First-principles data

1. SmTiO₂S (P4/mmm, No. 123): PBE formation enthalpy -2.50 eV atom⁻¹
2. Eu₂CdAs₂ (Cmc2₁, No. 36): PBE+U formation enthalpy -0.96 eV atom⁻¹
3. BiAlO₃ (R3̄c, No. 167): WC (remark: doubtful: it includes the strain energy of another functional's geometry) formation enthalpy -2.13 eV atom⁻¹
4. NbAg (Cmme, No. 67): PBEsol formation enthalpy 0.06 eV atom⁻¹
5. IrPd₃Si₄ (Pm, No. 6): r²SCAN (remark: doubtful: it includes the strain energy of another functional's geometry) formation enthalpy -0.57 eV atom⁻¹
6. PdCuSn₂ (Pnnm, No. 58): RPBE formation enthalpy -0.25 eV atom⁻¹
7. Ti₂CuAl (Pmmm, No. 47): PET-OMat-S (machine-learned potential) formation enthalpy -0.23 eV atom⁻¹
8. MnPd₂Sb (P4/mmm, No. 123), FM spin arrangement: AM05 (remark: doubtful: it includes the strain energy of another functional's geometry) formation enthalpy -0.23 eV atom⁻¹
9. BaCaAsI (Pmm2): PBEsol formation enthalpy -1.17 eV atom⁻¹
10. Ta₂Mo₃Co₃ (Amm2, No. 38): r²SCAN (remark: doubtful: it includes the strain energy of another functional's geometry) formation enthalpy 0.28 eV atom⁻¹
11. InGaN2 (P3m1): r²SCAN+rVV10 formation enthalpy -0.35 eV atom⁻¹
12. Al6P5As (P-4m2): SevenNet-0 (machine-learned potential) formation enthalpy -0.62 eV atom⁻¹
13. BaNi₂GeSn (I4mm, No. 107): r²SCAN (remark: doubtful: it includes the strain energy of another functional's geometry) formation enthalpy -0.42 eV atom⁻¹
14. TaP (Fm3̄m, No. 225): PBEsol formation enthalpy -0.48 eV atom⁻¹
15. ZrSi₄C₅ (R3m, No. 160): LAK (remark: doubtful: it includes the strain energy of another functional's geometry) formation enthalpy -0.15 eV atom⁻¹
16. brookite TiO₂: MACE-MPA-0 (machine-learned potential) formation enthalpy -3.19 eV atom⁻¹; vs lab value: formation enthalpy -941.8 kJ/mol (brookite, 298 K)